Calculated properties

rhombohedral LuNaPo2 in R-3m by HSE => computed band gap 1.64 eV
hexagonal Ir6SrSi4 in P-6m2 by r²SCAN => computed band gap 0.00 eV
CsSb(AsO4)2 in P-3 by HSE => computed band gap 4.44 eV
Li2PbTeO6 in R3 by HSE => computed band gap 2.48 eV
rhombohedral CaVC2O6 in R-3 by HSE => computed band gap 3.80 eV
orthorhombic C4H2BrIN2 in Pnma by HSE => computed band gap 3.87 eV
monoclinic ordered Sc2Se2.5S0.5 in C2/m by HSE => computed band gap 0.41 eV
orthorhombic RhNa2H5 in Pnma by HSE => computed band gap 3.97 eV
rhombohedral Co2CeCsBr8 in R-3 by HSE => computed band gap 3.58 eV
orthorhombic MoTi3 in Immm by r²SCAN => computed band gap 0.00 eV
monoclinic Pt(NH3)4Cl2·4NH3 in P2_1/c by HSE => computed band gap 5.48 eV
Na2MnCrTe4 in P2/m by HSE => computed band gap 0.00 eV
monoclinic InCoRbCl6 in C2 by HSE => computed band gap 4.37 eV
orthorhombic Ce2RbSe6 in Immm by r²SCAN+rVV10 => computed band gap 0.00 eV
monoclinic ZrNp2Li3S6 in C2/m by HSE => computed band gap 0.00 eV
tetragonal AgSmS2 in P4_32_12 by r²SCAN (remark: 4f levels left out) => computed band gap 2.13 eV
monoclinic KMn(HCO2)3 in C2/c by HSE => computed band gap 5.10 eV
K2Sn(OH)6 in R-3 by GW (G0W0 from r²SCAN) => computed band gap 7.18 eV
Rb2CrCl4F2 in Fmmm by HSE => computed band gap 1.85 eV
orthorhombic gallium(III) telluride (Ga2Te3) in Imm2 by HSE => computed band gap 0.95 eV; vs measured: Ga2Te3 (sphalerite, F-43m): band gap = 1.35 eV (298 K)
monoclinic HfSc5P6 in C2/m by r²SCAN => computed band gap 0.00 eV
C7H11N3O4 in P21 by HSE => computed band gap 5.52 eV
orthorhombic PtNi in Pmmm by HSE => computed band gap 0.00 eV; vs measured: Pt0.5Ni0.5 (alloy, disordered fcc, Fm-3m): band gap = 0 eV (a metal, no gap)
hexagonal Zn4Ir3 in P6_3/m by r²SCAN => computed band gap 0.00 eV
orthorhombic Sr3Li4As2P2 in Immm by HSE => computed band gap 0.64 eV
hexagonal Zn2CuSr2Sb3 in P6_3/mmc by HSE => computed band gap 0.13 eV
FePoBr6 in P-1 by HSE => computed band gap 2.76 eV
monoclinic Ga8Rh2Co in C2/m by r²SCAN => computed band gap 0.00 eV
SrCoIrSi2 in I-4m2 by r²SCAN => computed band gap 0.00 eV
monoclinic Ag2Y6C in P2_1/c by r²SCAN => computed band gap 0.00 eV
rhombohedral Np3Ba4KO12 in R-3 by r²SCAN+U => computed band gap 1.90 eV
monoclinic Sb3AsS6 in P2_1/m by HSE => computed band gap 0.83 eV